DFT results

formula & system & method & remark & result \\
\hline
a Si dangling bond (backed by two O and one Si) near the interface of SiO2 on Si(001) (model 2) & 0.9 Å into the amorphous SiO2 from interface 1, total charge 0, reaction: Si• + HCl → Si-Cl + H & HISS + transition-state theory with a kT/h prefactor & one path at one site in one model; a route with other bond changes is lower; not checked against measurements & log10(k_forward [s⁻¹]), ZPE included, at 125 °C 5.0; log10(k_forward [s⁻¹]), ZPE included, at 400 °C 8.5; common logarithm of the zero-point-corrected back-reaction rate in s⁻¹ at 125 °C 4.6; common logarithm of the zero-point-corrected back-reaction rate in s⁻¹ at 400 °C 8.3 \\
TiN(100) (clean surface) & reaction C5H7O2* + H2 → Hacac + H* at a full inhibitor layer of acetylacetone (enol) (bound by Hacac → C5H7O2* + ½ H2; 3.4 per nm²), 1.78 nm² supercell, gas pressure 10 Pa & transition-state theory on r²SCAN+rVV10 & this method missed its lab check on layers' densities and losses & common logarithm of the net per-site reaction rate in s⁻¹ at 150 °C, competition from other reactions ignored -17.7; common logarithm of the net per-site reaction rate in s⁻¹ at 250 °C, competition from other reactions ignored -12.6; common logarithm of the net per-site reaction rate in s⁻¹ at 350 °C, competition from other reactions ignored -9.1; common logarithm of the net per-site reaction rate in s⁻¹ at 450 °C, competition from other reactions ignored -6.7 \\
bare Si(001) slab with the (2×1) reconstruction & band of the Si-Si stretch of SiH3 bonded to Si (mixed with the motion of the slab's own bonds; one mode per cell) at the reacting site after the step SiH4(g) → SiH3* + H* (at the two atoms of one dimer (bare Si and bare Si)), in-plane cell area of 2.4 nm² & r²SCAN+rVV10 & the product may have lower forms & average length of the stretching bonds 2.349 Å; Cartesian spring constant between the bonded atoms along the internuclear axis 8.8 eV/Å²; share of the assigned vibration in the band 69 % \\
hydroxylated monoclinic HfO2(-111), with 2.3 terminal OH and 2.3 bridging OH per nm² & band of the antisymmetric deformation of CH3 bonded to O (6 modes per cell) at the reacting site after the step O-H* + Hf(OMe)4 → O-Hf(OMe)3* + MeOH, 1.3 nm² cell & r²SCAN+rVV10 & such values missed their lab check in r2SCAN+rVV10; the product may have lower forms & harmonic vibrational frequency (intensity-weighted average) 1490 cm^-1; ω_harm (D in place of H) 1074 cm^-1 \\
gas-phase reaction Al(CH3)3 + Si(OH)(OSiH3)3 → Al(OSi(OSiH3)3)(CH3)2 + CH4 & second reactant: a molecular model of a lone silanol; surface modeled: silica & transition-state theory with Eckart tunneling on ωB97M-V//ωB97X-D3(BJ) & not checked against measurements; overstated, as the saddle lies below the reactants & log10 of the ratio of reaction rate to collision rate at 100 °C in the high-pressure limit -3.4; log10 of the ratio of reaction rate to collision rate at 200 °C in the high-pressure limit -4.2; log10 of the ratio of reaction rate to collision rate at 300 °C in the high-pressure limit -4.6; log10 of the ratio of reaction rate to collision rate at 400 °C in the high-pressure limit -4.9 \\
amorphous SiO2 with 4.1 OH per nm² & reaction O-H* + HfCp2Me2 → O-Hf(C5H5)2Me* + CH4 (HfCp2Me2 = bis(cyclopentadienyl)dimethylhafnium) at a full inhibitor layer of acetic acid (bound by AcOH + OH* → C2H3O2* + H2O; 3.4 per nm²), less one molecule per cell,, 1.45 nm² cell & ωB97M-V//r²SCAN+rVV10 & not checked against measurements; one patch of a glass that a learned potential made; the slab has a lower form & transition-state energy referenced to the reactants at infinite separation -0.01 eV; barrier height measured from the adsorbed state 0.87 eV; inhibitor-induced shift in transition-state energy (inhibited minus uninhibited surface, each at its best site) 0.65 eV; adsorbed-product state energy with respect to the isolated reactants -2.12 eV; E(separated products) − E(separated reactants) -2.36 eV \\
the reaction 4 Al(CH3CH(CH2)CH3)3(g) + 1/2 [RhCl3]2(g) → RhAl(s) + 3 Al(CH3CH(CH2)CH3)2Cl(g) + 6 CH3C(CH2)CH3(g) + 3 H2(g) & - & RPBE//rev-vdW-DF2 & this method missed its lab check, putting depositions too far uphill & reaction energy without zero-point or thermal corrections -4.53 eV; reaction free energy at 200 °C with each gas at 1 bar -10.70 eV; reaction free energy at 300 °C with each gas at 1 bar -11.81 eV; reaction free energy at 400 °C with each gas at 1 bar -12.92 eV \\
vacancy-compensated Li-doped wurtzite Zn0.67Mg0.33O (Li on 4.17% of cation sites, vacancies on 2.08% of O sites) & zero stress, single Zn30Mg16Li2O47 SQS, monodomain state & HSE06 hybrid DFT & not checked against measurements & elastic tensor component C11 194 GPa; elastic tensor component C12 105 GPa; elastic tensor component C13 92 GPa; elastic tensor component C33 178 GPa; elastic tensor component C44 45 GPa \\